First-principles data

compound & space group & system & functional & remark & result \\
\hline
fourth transition state in the aqueous cleavage of the Si-O bond of SiF3-OSn(OH)3 (a cluster model of a silicate of Sn) by F⁻ & - & 3 further explicit waters, etchant at 1 mol/L, associative path; at this point: H transfer & ωB97M-V/SMD//B3LYP-D4 & - & Wiberg bond index of the Si–O bond to the leaving group 0.47; central Si atomic charge (IAO) 1.98 e; IAO partial charge of the leaving oxygen atom -0.84 e \\
TiSi2 & Fddd & free-standing 1.24 nm thick (010) film, with a the shortest axis and c the longest, 18 atomic layers, both faces Si-terminated and cut 0.72 Å above the next Ti layer, with 4.9 O atoms/nm² adsorbed in an ordered layer on the top face & r2SCAN & not checked against measurements & [E(slab + n O) − E(slab) − (n/2) E(O$_{2}$)]/n without ZPE -4.13 eV \\
gallium zinc oxide (amorphous, 1 Ga per 1 Zn) & - & O atom (bonded to 1 Ga and 3 Zn; 3.75 Å from the defect) at an O vacancy holding two H (charge +2; as one H on metal and a hydroxyl; the missing O was bonded to 2 Ga and 1 Zn; nearest metals Ga at 1.7 Å, Ga at 1.9 Å, Zn at 2.3 Å, Zn at 2.7 Å and Ga at 3.4 Å) & r2SCAN & not checked against measurements; a learned potential made the glass; without the cell's charged background, about 0.2 eV higher per unit of positive charge; with the core hole its sign may differ & initial-state O 1s binding energy relative to the average for oxygen in the defect-free film 0.29 eV; initial-state chemical shift of the O 1s XPS binding energy from the same atom's defect-free value 0.16 eV \\
bare wurtzite ZnO(10-10) surface & - & C atom (in CH3; bonded to 3 H, and to Zn of the surface) of the adsorbed product of the step InMe3 → InMe2* + Me*, adsorbed at an areal density of 0.75/nm² & HSE06 ΔSCF on r2SCAN+rVV10 geometries & not checked against measurements; the product may have lower forms & C 1s XPS chemical shift vs. gas-phase In(CH3)3 (C bonded to 3 H and In) -1.58 eV \\
gas-phase abstraction Ru(chd)(CO)3 + O → Ru(cyclo[CH2CHCHCHCHCH])(CO)3 + OH & - & chd: 1,3-cyclohexadiene & ωB97X-D3(BJ) & - & entropy of activation at 298 K and 1 bar relative to the separated reactants on the triplet path -110.0 J/(mol K); zero-point vibrational energy (ZPVE) contribution to the enthalpy of activation from the isolated reactants on the triplet surface -15.1 kJ/mol \\
dissociation of adsorbed HCl into adsorbed Cl and H on the Si-terminated (112) surface of tetragonal WSi$_{2}$ precovered with 8.0 Cl per nm² & - & supercell area of 1.24 nm² & r2SCAN+rVV10//rev-vdW-DF2 & the same calculation in rev-vdW-DF2 missed its lab check on clean surfaces' barriers; the surface itself rearranges; the layer rearranges into a lower form than its reference; the layer has a lower arrangement that the search missed; counts from the reactant's rearranged layer; may include a further rebuilding of the surface & intrinsic activation energy of the surface step, from the adsorbed reactant 0.59 eV \\
interstitial O near the interface of amorphous ZrO2 on amorphous Al2O3 & - & 3.2 Å into the amorphous ZrO2 from interface 2, bonded to 2 O at charge +2, bonded to 3 Zr at charge -2, Fermi level at the VBM of amorphous ZrO2, against O2 molecules & HISS & one site in one model; its depth differs with its charge; not checked against measurements & formation energy (q = +2) -2.44 eV \\
gaseous MeNHNH2 & - & name: methylhydrazine & G0W0@ωB97X-D3(BJ)//ωB97X-D3(BJ) & not checked against measurements & electron binding energy of occupied level 8, numbered downward from the highest with degenerate levels taken together 21.9 eV; electron binding energy of occupied level 9, numbered downward from the highest with degenerate levels taken together 25.3 eV; electron binding energy of occupied level 10, numbered downward from the highest with degenerate levels taken together 30.1 eV \\
amorphous In-Ga oxide (In:Ga = 1:2) & - & In atom (bonded to 6 O; to 5 O without the defect; 3.29 Å from the defect) at interstitial H (charge -1; as a hydroxyl; nearest metals Ga at 2.3 Å, Ga at 2.4 Å, Ga at 2.6 Å, Ga at 3.0 Å and In at 3.3 Å) & r2SCAN & not checked against measurements; a learned potential made the glass; metals trap two of the electrons, and in HSE06 such forms are almost never as stable as charge +1; without the cell's charged background, about 0.2 eV higher per unit of positive charge; with the core hole its sign may differ & initial-state In 1s binding energy relative to the average for indium in the defect-free film 0.12 eV; initial-state chemical shift of the In 1s XPS binding energy from the same atom's defect-free value -0.28 eV \\
silicon-rich a-SiN:H ([H] = 13 at.%, cell composition Si$_{52}$N$_{56}$H$_{16}$) & - & reaction Si-Si + NH3 → Si-NH2 + H-Si of one molecule with one Si-Si bond, at a single typical bond 2.36 Å long, where the attacked atom has 1 Si–H, 2 Si–N and 1 Si–Si bonds and the leaving atom has 3 Si–N and 1 Si–Si, its back-bonds at 104°, 107° and 116° to the reacting bond & r2SCAN+rVV10 & this method missed its lab check on reaction energies; the glass is a bond-switching model & Gibbs energy of reaction Δ$_{r}$G (25 °C, all partial pressures 1 bar) 1.02 eV; Gibbs energy of reaction Δ$_{r}$G (400 °C, all partial pressures 1 bar) 1.66 eV; Gibbs energy of reaction Δ$_{r}$G (900 °C, all partial pressures 1 bar) 2.47 eV \\
the gas-phase abstraction Sn(N(CH3)2)4 + OH → Sn(CH3NCH2)(N(CH3)2)3 + H2O & - & - & r2SCAN-D4//ωB97X-D3(BJ) & - & ΔH$_{rxn}$ at 298 K -120.4 kJ/mol \\
clean AlN(10-10) & - & C atom (bonded to O and Mo; C-O 1.21 Å, C-Mo 1.95 Å; one of 2 alike) of intact adsorbed Mo(CO)6, adsorbed at an areal density of 1.08/nm² & HSE06 ΔSCF on r2SCAN+rVV10 geometries & its lab check passed, but had no case like this; a bond of the surface opens & binding energy E$_{b}$ of the carbon 1s level with respect to the vacuum level of the surface without adsorbates (calibrated to one measured line) 291.02 eV \\
orthorhombic iridium monosilicide & Pnma & Mg diffusing by the vacancy mechanism, Si-site species + V_Si pair, cell setting b < a < c, chemical-potential range cut off by elemental precipitation or spontaneous vacancies, stability against other compounds not imposed & RPBE on r2SCAN geometries & the same calculation in r2SCAN missed its lab check; an upper bound; diffusion in real samples may be far faster & activation energy of diffusion with equilibrium vacancies, Ir-rich 2.81 eV; activation energy of diffusion with equilibrium vacancies, Si-rich 4.13 eV \\
the reactant complex of the gas-phase reaction Mo(N(CH3)2)4 + cyclo[NHSiH2NHSiH2] → Mo(cyclo[NSiH2NHSiH2])(N(CH3)2)3 + HN(CH3)2 & - & singlet; second reactant: a molecular model of a silazane ring of two Si; surface modeled: silicon nitride & PBE0-D3(BJ)//ωB97X-D3(BJ) (ωB97X-V for some structures) & not checked against measurements; a structure keeps a stray imaginary mode & 298 K enthalpy referenced to the isolated reactants -35.2 kJ/mol \\
a Ga dangling bond (backed by three As) near the interface of HfO2 on GaAs(110) & - & 1.0 Å into the GaAs from interface 2, the lower (110) face of GaAs against HfO2, total charge 0, reaction: Ga• + H2O → Ga-OH + H & LC-ωPBE & one path at one site in one model; the dangling bond's spin starts on another atom; the released atom ends up bonded, not free; the reactants have a lower arrangement; not checked against measurements & formation energy of the initial state from the neutral dangling bond and gas-phase H$_{2}$O 0.11 eV \\
indium zinc oxide (amorphous, 1 In per 5 Zn) & - & Zn atom (bonded to 4 O; 2.87 Å from the defect) at interstitial H (charge -1; as H on metal; nearest metals Zn at 1.6 Å, Zn at 1.7 Å, Zn at 2.9 Å, Zn at 3.2 Å and Zn at 3.2 Å) & HSE06 on r2SCAN geometries & such values missed their lab check; a learned potential made the glass; usually not the lowest form at this charge; includes a lasting rearrangement of the glass & ⁶⁷Zn quadrupole coupling constant (C_Q) 8.7 MHz \\